DFT results

## BaIrGa3 (Cmcm)
r2SCAN meta-GGA results
energy of formation: -0.53 eV/atom